First-principles data

- the gas-phase ion-pair formation e⁻ + Al(MeCp) → Al⁺ + MeCp⁻ + e⁻: B2GP-PLYP-D3(BJ)//ωB97X-D3(BJ) (remark: not checked against measurements) thermodynamic threshold energy at 0 K 8.15 eV
- the gas-phase dissociative electron attachment e⁻ + Ir(iPr-amd)(CO)2 → Ir(CO)2⁻ + iPr-amd, iPr-amd: N,N'-diisopropylacetamidinato: B2GP-PLYP-D3(BJ)//ωB97X-D3(BJ) (remark: not checked against measurements) thermodynamic threshold energy at 0 K 2.52 eV
- gas-phase ion-pair formation e⁻ + MeNHNH2 → CH3NNH2⁺ + H⁻ + e⁻, parent molecule: methylhydrazine: ωB97M-V//ωB97X-D3(BJ) (remark: not checked against measurements) thermodynamic threshold energy at 0 K 9.51 eV
- gas-phase ion-pair formation e⁻ + Rh(hfac)(C2H4) → Rh(C2H4)⁺ + hfac⁻ + e⁻, hfac: hexafluoroacetylacetonato: ωB97M-V//ωB97X-D3(BJ) (remark: not checked against measurements) thermodynamic threshold energy at 0 K 6.72 eV
- formation of the SF₄⁺/Br⁻ ion pair in electron collisions with free SF₄Br molecules: ωB97M-V//ωB97X-D3(BJ) (remark: not checked against measurements; a species has a lower, rearranged form; the neutral has a lower form) thermodynamic threshold energy at 0 K 7.63 eV
- gas-phase ion-pair formation e⁻ + BCl3(NMe3) → BCl2(NMe3)⁺ + Cl⁻ + e⁻: ωB97M-V//ωB97X-D3(BJ) (remark: not checked against measurements) thermodynamic threshold energy at 0 K 6.51 eV
- gas-phase dissociative electron attachment e⁻ + SiMe2(OMe)2 → SiMe(OMe)2⁻ + CH3: r2SCAN-D4//ωB97X-D3(BJ) (remark: not checked against measurements) thermodynamic threshold energy at 0 K 2.79 eV
- the gas-phase ion-pair formation e⁻ + SeO2F → SeO2⁺ + F⁻ + e⁻: r2SCAN-D4//ωB97X-D3(BJ) (remark: not checked against measurements) thermodynamic threshold energy at 0 K 10.26 eV
- formation of the CH₂Br⁺/Cl⁻ ion pair in electron collisions with free CH₂ClBr molecules: B2GP-PLYP-D3(BJ)//ωB97X-D3(BJ) (remark: not checked against measurements) thermodynamic threshold energy at 0 K 8.35 eV
- gas-phase dissociative ionization e⁻ + Mo(PhEt)(CO) → Mo(CO) + PhEt⁺ + 2 e⁻, PhEt: ethylbenzene: ωB97M-V//ωB97X-D3(BJ) (remark: not checked against measurements; the double hybrid and the other functionals disagree) thermodynamic threshold energy at 0 K 11.37 eV
- gas-phase dissociative electron attachment e⁻ + SH(OEt) → S(OEt) + H⁻: PBE0-D3(BJ)//ωB97X-D3(BJ) (remark: not checked against measurements) thermodynamic threshold energy at 0 K 2.55 eV
- SbHCl + Cl⁺ + 2e⁻ channel in the electron ionization of gas-phase SbHCl₂: B2GP-PLYP-D3(BJ)//ωB97X-D3(BJ) (remark: not checked against measurements) thermodynamic threshold energy at 0 K 16.13 eV
- gas-phase electron–CH₂OH collision process yielding the HOCH⁺ fragment ion, a neutral H atom and 2 free electrons, parent molecule: hydroxymethyl radical: B2GP-PLYP-D3(BJ)//ωB97X-D3(BJ) (remark: not checked against measurements) thermodynamic threshold energy at 0 K 12.25 eV
- dissociation of an isolated GaHFCl molecule into GaHCl and F⁻ upon capture of a free electron: B2GP-PLYP-D3(BJ)//ωB97X-D3(BJ) (remark: not checked against measurements) thermodynamic threshold energy at 0 K 2.09 eV
- gas-phase dissociative ionization e⁻ + AuMe(N2) → Au(N2)⁺ (rearranged) + CH3 + 2 e⁻: ωB97M-V//ωB97X-D3(BJ) (remark: not checked against measurements) thermodynamic threshold energy at 0 K 11.01 eV
- dissociative attachment process e + BFCl₂ → F + BCl₂⁻ in the gas phase: PBE0-D3(BJ)//ωB97X-D3(BJ) (remark: not checked against measurements) thermodynamic threshold energy at 0 K 5.74 eV
- gas-phase ion-pair formation e⁻ + Pd(acac)2 → Pd(acac)⁺ + acac⁻ + e⁻, acac: acetylacetonato: B2GP-PLYP-D3(BJ)//ωB97X-D3(BJ) (remark: not checked against measurements) thermodynamic threshold energy at 0 K 8.31 eV
- NH₂⁺ + InCl(NH₂) + 2e⁻ fragmentation channel of gas-phase InCl(NH₂)₂ under electron impact: PBE0-D3(BJ)//ωB97X-D3(BJ) (remark: not checked against measurements) thermodynamic threshold energy at 0 K 13.94 eV
- the gas-phase dissociative electron attachment e⁻ + GeCl(NH2)2 → GeCl(NH2) + NH2⁻: PBE0-D3(BJ)//ωB97X-D3(BJ) (remark: not checked against measurements) thermodynamic threshold energy at 0 K 0.93 eV
- gas-phase DI process e⁻ + GeH(NH₂)₃ → 2e⁻ + GeH(NH₂)₂⁺ + NH₂: r2SCAN-D4//ωB97X-D3(BJ) (remark: not checked against measurements) thermodynamic threshold energy at 0 K 9.81 eV
- gas-phase ion-pair formation e⁻ + GaH3(SMe2) → GaH3⁻ + Me2S⁺ + e⁻: r2SCAN-D4//ωB97X-D3(BJ) (remark: not checked against measurements) thermodynamic threshold energy at 0 K 8.76 eV
- gas-phase DI process e⁻ + CoCl₂(NH₂) → 2e⁻ + CoCl₂⁺ + NH₂: ωB97M-V//ωB97X-D3(BJ) (remark: not checked against measurements) thermodynamic threshold energy at 0 K 12.07 eV
- Ga(OH)⁺ + OH⁻ channel in the electron-impact ion-pair dissociation of gas-phase Ga(OH)₂: B2GP-PLYP-D3(BJ)//ωB97X-D3(BJ) (remark: not checked against measurements) thermodynamic threshold energy at 0 K 9.99 eV
- the gas-phase dissociative ionization e⁻ + InMe(O2CH) → In(O2CH) + CH3⁺ + 2 e⁻: CCSD(T)//ωB97X-D3(BJ) (remark: not checked against measurements) thermodynamic threshold energy at 0 K 10.48 eV